First-principles data

* MoO8V2 (Cm): r²SCAN+rVV10 mean Bader basin volume (V) 6.7 Å³, mean Bader basin volume (Mo) 8.9 Å³, mean Bader basin volume (O) 14.5 Å³
* C3Nb2Sc (Pnma): DFT (r2SCAN) mean Bader basin volume (Sc) 8.5 Å³, mean Bader basin volume (Nb) 11.1 Å³, mean Bader basin volume (C) 12.8 Å³
* O6PaPuRb (Imma): DFT (r2SCAN) mean Bader basin volume (Rb) 33.0 Å³, mean Bader basin volume (Pa) 15.9 Å³, mean Bader basin volume (Pu) 13.9 Å³, mean Bader basin volume (O) 17.8 Å³
* AgAu3Cu4 (I4/mmm): DFT (r2SCAN) mean Bader basin volume (Cu) 11.3 Å³, mean Bader basin volume (Ag) 15.6 Å³, mean Bader basin volume (Au) 18.3 Å³
* Br2Cd (R-3m): r²SCAN+rVV10 mean Bader basin volume (Cd) 16.8 Å³, mean Bader basin volume (Br) 34.5 Å³
* V2WAl (Ama2): DFT (r2SCAN) mean Bader basin volume (V) 11.9 Å³, mean Bader basin volume (W) 23.0 Å³, mean Bader basin volume (Al) 10.1 Å³
* M'-GdO4Ta: DFT (r2SCAN) mean Bader basin volume (Gd) 13.8 Å³, mean Bader basin volume (Ta) 9.5 Å³, mean Bader basin volume (O) 13.1 Å³
* CuGaSi2Sr (I-4m2): DFT (r2SCAN) mean Bader basin volume (Sr) 17.6 Å³, mean Bader basin volume (Cu) 15.9 Å³, mean Bader basin volume (Ga) 17.1 Å³, mean Bader basin volume (Si) 20.7 Å³
* Ag4Ca2Mg5 (Fmmm): DFT (r2SCAN) mean Bader basin volume (Ca) 16.9 Å³, mean Bader basin volume (Mg) 10.9 Å³, mean Bader basin volume (Ag) 42.6 Å³
* AlO4RbTi (Pna21): DFT (r2SCAN) mean Bader basin volume (Rb) 27.9 Å³, mean Bader basin volume (Al) 3.6 Å³, mean Bader basin volume (Ti) 8.4 Å³, mean Bader basin volume (O) 19.4 Å³
* RhBr3 (C2/m): r²SCAN+rVV10 mean Bader basin volume (Rh) 14.4 Å³, mean Bader basin volume (Br) 29.7 Å³
* RaBiO2Br (Cmcm): r²SCAN+rVV10 mean Bader basin volume (Ra) 28.6 Å³, mean Bader basin volume (Bi) 23.0 Å³, mean Bader basin volume (O) 15.3 Å³, mean Bader basin volume (Br) 37.8 Å³
* FeLaO6RuSr (Pc): r²SCAN+U mean Bader basin volume (Sr) 15.3 Å³, mean Bader basin volume (La) 17.5 Å³, mean Bader basin volume (Fe) 7.4 Å³, mean Bader basin volume (Ru) 10.4 Å³, mean Bader basin volume (O) 11.9 Å³
* Cr3Mn3Ni16Si7 (R3m): DFT (r2SCAN) mean Bader basin volume (Cr) 11.9 Å³, mean Bader basin volume (Mn) 11.8 Å³, mean Bader basin volume (Ni) 11.8 Å³, mean Bader basin volume (Si) 10.9 Å³
* InNiPtTi (F-43m): DFT (r2SCAN) mean Bader basin volume (Ti) 10.0 Å³, mean Bader basin volume (Ni) 14.3 Å³, mean Bader basin volume (Pt) 22.0 Å³, mean Bader basin volume (In) 15.4 Å³
* Br6NpRbSr (P-31c): r²SCAN+U mean Bader basin volume (Rb) 30.8 Å³, mean Bader basin volume (Sr) 19.8 Å³, mean Bader basin volume (Np) 22.5 Å³, mean Bader basin volume (Br) 46.2 Å³
* Al4Pt4Th3 (Immm): DFT (r2SCAN) mean Bader basin volume (Th) 21.4 Å³, mean Bader basin volume (Pt) 31.0 Å³, mean Bader basin volume (Al) 8.1 Å³
* C4H7N3O (P21/c): r²SCAN+rVV10 mean Bader basin volume (C) 8.2 Å³, mean Bader basin volume (H) 5.3 Å³, mean Bader basin volume (O) 16.6 Å³, mean Bader basin volume (N) 13.2 Å³
* AlMnPd4 (C2/m): DFT (r2SCAN) mean Bader basin volume (Mn) 10.6 Å³, mean Bader basin volume (Pd) 17.8 Å³, mean Bader basin volume (Al) 5.8 Å³
* CuGeNb (Pnma): DFT (r2SCAN) mean Bader basin volume (Nb) 15.0 Å³, mean Bader basin volume (Cu) 12.6 Å³, mean Bader basin volume (Ge) 16.5 Å³
* Ca2Ge2Ir (P4/mbm): DFT (r2SCAN) mean Bader basin volume (Ca) 13.5 Å³, mean Bader basin volume (Ir) 28.8 Å³, mean Bader basin volume (Ge) 22.8 Å³
* Pd3Ti4Zn2 (P-3m1): DFT (r2SCAN) mean Bader basin volume (Ti) 11.0 Å³, mean Bader basin volume (Pd) 21.1 Å³, mean Bader basin volume (Zn) 15.9 Å³
* CGe2Mn6N (P-4m2): DFT (r2SCAN) mean Bader basin volume (Mn) 11.0 Å³, mean Bader basin volume (Ge) 20.8 Å³, mean Bader basin volume (C) 10.6 Å³, mean Bader basin volume (N) 10.0 Å³
* PPtSb (P21/c): DFT (r2SCAN) mean Bader basin volume (Pt) 20.4 Å³, mean Bader basin volume (Sb) 21.5 Å³, mean Bader basin volume (P) 17.4 Å³